First-principles data

With r²SCAN+rVV10, we obtain for a-Ge40Te36Se24 (remark: a learned potential made the glass; this method failed its lab check; its conductivities tend to be low) an Allen-Feldman thermal conductivity at 100 K of 0.142 W m⁻¹ K⁻¹, an Allen-Feldman thermal conductivity at 150 K of 0.148 W m⁻¹ K⁻¹, an Allen-Feldman thermal conductivity at 200 K of 0.151 W m⁻¹ K⁻¹, an Allen-Feldman thermal conductivity at 250 K of 0.152 W m⁻¹ K⁻¹, an Allen-Feldman thermal conductivity at 400 K of 0.154 W m⁻¹ K⁻¹ and an Allen-Feldman thermal conductivity at 500 K of 0.154 W m⁻¹ K⁻¹.
With r²SCAN+rVV10, we obtain for amorphous Ti50Zr36Si14 oxide (remark: a learned potential made the glass; this method failed its lab check; its conductivities tend to be low) an Allen-Feldman thermal conductivity at 600 K of 1.24 W m⁻¹ K⁻¹.